First-principles data

DFT-r2SCAN gives intermetallic Sc$_{4}$NiPt$_{2}$Zn [R$\bar{3}$m, #166] an unscreened Drude plasma energy of 4.93 eV, a smallest principal Drude plasma energy ħω_p of 4.74 eV, an energy of the lowest-lying plasmon of 13.01 eV, a quasi-static Q$_{LSPR}$ (−ε$_{1}$/ε$_{2}$) at 633 nm of 0.32, a solar absorptivity of the opaque material of 41 % and a daylight transmission at 10 nm thickness of 52 %. r²SCAN+rVV10 gives La$_{4}$N$_{2}$Se$_{3}$ [C2/m, #12] a m$_{e}$*[010] of 0.37 m0, an electron eff. mass (14° off the (100) normal) of 0.96 m0 and an electron effective mass in a direction tilted 14 degrees from the c axis of 3.1 m0. DFT-r2SCAN predicts that ordered ZnSe$_{0.5}$S$_{0.5}$ [P$\bar{4}$m2, #115] has an elastic constant C$_{11}$ of 124 GPa, an elastic constant C$_{12}$ of 32.5 GPa, an elastic constant C$_{13}$ of 58.0 GPa, an elastic constant C$_{33}$ of 98.2 GPa, an elastic constant C$_{44}$ of 45.0 GPa and an elastic constant C$_{66}$ of 20.1 GPa. DFT-r2SCAN predicts that intermetallic HfZn$_{2}$ [P6$_{3}$/mmc, #194] has an imaginary dielectric function ε$_{2}$ (interband only) at 3 eV of 13 and an imaginary dielectric function ε$_{2}$ (interband only) at 5 eV of 13. r²SCAN shifted to the HSE06 gap gives CeVO$_{4}$Cl [C2/m, #12] a RI at 589 nm (along b) of 2.27, a n at 589 nm along the indicatrix axis 15° from the crystallographic c axis of 2.54 and a refractive index at 589 nm in a direction 31° from the a axis of 2.68. DFT-r2SCAN predicts that the scandium hafnium sulfide ScHfS$_{3}$ [P$\bar{6}$c2, #188] has a Sc-3d N(E$_{F}$) per eV per Sc atom of 0.46, a Hf-5d N(E$_{F}$) per eV per Hf atom of 0.37 and a S-3p N(E$_{F}$) per eV per S atom of 0.065. r²SCAN+rVV10 predicts that C15H16N2O3S [P-1] has a hole effective mass at 4° from the b axis of 20 m0 and a hole effective mass at 3° from [1$\bar{1}$1] of 33 m0. DFT-r2SCAN gives the lanthanum gold zinc silicide La$_{2}$Au$_{3}$ZnSi$_{4}$ [P$\bar{4}$m2, #115] a reflection dip wavelength λ$_{dip}$ of 660 nm and a reflectance at the dip minimum of 49 %. r²SCAN+U shifted to the HSE06 gap predicts that FeBPO$_{4}$(OH)$_{2}$ [P3$_{2}$21, #154] has a refractive index extrapolated to infinite wavelength of 1.64, an electronic dielectric constant of 2.69, a 589 nm refractive index of 1.65, a double refraction at long wavelengths of 0.036, a birefringence at 589 nm of 0.037 and an Abbe number of 68. DFT-r2SCAN gives Sc$_{8}$CP$_{3}$S$_{3}$ [R$\bar{3}$m, #166] a shortest Sc–C distance of 2.35 Å, a shortest Sc–P distance of 2.56 Å and a shortest Sc–S distance of 2.63 Å. DFT-r2SCAN gives the cesium copper selenide CsCu$_{5}$Se$_{3}$ [Pmma, #51] a m$_{h}$* along b of 0.17 m0, a m$_{h}$* (∥ a) of 3.3 m0 and a hole eff. mass (c direction) of 14 m0. DFT-r2SCAN gives Rb$_{4}$SiO$_{4}$ [C2/c, #15] an average volume per atom of 20.1 Å3/atom.